Computed values

When CaPbSiO5 (C2/c, no. 15) is calculated with PBE, the enthalpy of formation is -2.15 eV/atom.
We ran r2SCAN on Cr2BeB2 (Immm, no. 71) and found that its calculated bandgap energy is 0.00 eV.
When Tl4CdTe3 (Ibam) is calculated with r²SCAN+rVV10, the density is 8.70 g cm⁻³, the cohesive energy per atom is 2.63 eV/atom and the total DOS at the Fermi energy is 0.004 per eV per atom.
We ran PBE on TmAu3 (C2/m, no. 12) (remark: 4f moments left out) and found that its net magnetic moment μ is 0.00 Bohr magnetons per atom.
When TiIrAl (P6_3/mmc, no. 194) is calculated with PBE, the enthalpy of formation is -0.79 eV/atom.
We ran r²SCAN+rVV10 on CsPbCl3 (Cmcm) and found that its net magnetic moment μ is 0.00 Bohr magnetons per atom.
When K2MnCl5 (P4/mmm, no. 123) (transition: Néel) is calculated with r²SCAN+U fit to orders, mean field, the mean-field Néel temperature T_N from energy mapping is 211 K.
When Rb4FeSbCl12 (P4/mmm, no. 123) is calculated with r²SCAN+U+rVV10, the calculated bandgap energy is 1.00 eV.
We ran r²SCAN+rVV10 on RbBr3 (P4/mmm) and found that its average volume per atom is 40.6 Å³ per atom.
We ran r2SCAN on CoRh2Se4 (C2/m) and found that its largest atom-resolved magnetic moment is 2.19 μ_B, its magnetic polarization J is 0.00 T and its energy of the lowest non-ferromagnetic order relative to the ferromagnetic state is -82 meV per magnetic atom.
We ran HSE06 on LiYSe2 (I41/amd) and found that its calculated bandgap energy is 2.41 eV.
We ran r²SCAN+rVV10 on stannite-type Cu2HgSiTe4 and found that its enthalpy of formation is -0.13 eV/atom.
We ran r2SCAN on MnRh2H (Pnma, no. 62) and found that its density is 9.85 g cm⁻³, its decomposition energy ΔE_d (compound minus competing phases) is -11 meV per atom, its cohesive energy per atom is 4.35 eV/atom and its total DOS at the Fermi energy is 0.68 per eV per atom.
When Au3AsSe3 (R3c, no. 161) is calculated with r²SCAN+D4, the enthalpy of formation is -0.06 eV/atom.
When NaLi2LuP2 (P-3m1, no. 164) is calculated with r2SCAN, the density is 4.41 g cm⁻³ and the cohesive energy per atom is 3.59 eV/atom.
We ran r2SCAN on KRa2CuO4 (I4/mmm, no. 139) and found that its density is 7.13 g cm⁻³ and its cohesive energy per atom is 4.27 eV/atom.